{"compound": "SrSn5Te6", "space_group": "C2/m", "method": "PET-OMat-S (machine-learned potential)", "remark": "without LO-TO splitting", "ω_max(Γ) [cm-1]": 121}
{"compound": "Sc3Ir2Ag", "space_group": "P4/mmm", "method": "LDA", "remark": "without LO-TO splitting", "ω_max(Γ) [cm-1]": 329}
{"compound": "La2AlSi2", "space_group": "Immm", "method": "HSE06", "remark": "without LO-TO splitting", "ω_max(Γ) [cm-1]": 334}
{"compound": "ordered SnP0.5As0.5", "space_group": "R3m", "method": "PBEsol", "remark": "without LO-TO splitting", "ω_max(Γ) [cm-1]": 364}
{"compound": "Ba4P2ClBr", "space_group": "P2/m", "method": "PET-OMAD-S+D3(BJ) (machine-learned potential)", "remark": "without LO-TO splitting", "ω_max(Γ) [cm-1]": 229}
{"compound": "CuAl3As2Se2", "space_group": "P-4m2", "system": "using the CuAl3As2Te2 cell parameters", "method": "r2SCAN", "remark": "without LO-TO splitting", "ω_max(Γ) [cm-1]": 362}
{"compound": "CuSbSiTe4", "space_group": "I-4", "method": "r2SCAN", "remark": "without LO-TO splitting", "ω_max(Γ) [cm-1]": 346}
{"compound": "Zr2Se", "space_group": "P6_3/mmc", "method": "PBEsol", "remark": "without LO-TO splitting", "ω_max(Γ) [cm-1]": 248}
{"compound": "Ni2NbPO7", "space_group": "Cm", "method": "HSE06", "remark": "not the ground state; without LO-TO splitting", "ω_max(Γ) [cm-1]": 1102}
{"compound": "GaInAsSb", "space_group": "P3m1", "system": "+1.5% equibiaxial strain in (11-20)", "method": "BEEF-vdW", "remark": "without LO-TO splitting", "ω_max(Γ) [cm-1]": 226}
{"compound": "RbCs4AuP2", "space_group": "R-3m", "method": "PBEsol", "remark": "without LO-TO splitting", "ω_max(Γ) [cm-1]": 295}
{"compound": "RuAgZn2", "space_group": "Fm-3m", "method": "HSE06", "remark": "without LO-TO splitting", "ω_max(Γ) [cm-1]": 198}